Calculated properties

RuTi (#221), Mg_Ti, chemical potentials bounded by the elemental phases or spontaneous vacancy formation, competing compounds not considered | optB86b-vdW on r²SCAN geometries (remark: not checked against measurements; may not be converged with the cell's size) | solution energy (Ru-rich, Mg from bulk Mg): -0.64 eV | solution energy (Ti-rich, Mg from bulk Mg): 0.89 eV